Calculated properties

When gaseous BOF (name: fluorooxoboron) is calculated with G0W0@ωB97X-D3(BJ)//ωB97X-D3(BJ) (remark: not checked against measurements), the BE of occupied level 4 (levels counted from the highest, degeneracies grouped) is 21.2 eV, the BE of occupied level 5 (levels counted from the highest, degeneracies grouped) is 31.2 eV and the BE of occupied level 6 (levels counted from the highest, degeneracies grouped) is 40.5 eV.